Computed values

According to r2SCAN+rVV10, O6 Rb2 Ru1 Ta1 (space group Imm2) has an atomic volume of 14.7 Å^3/atom.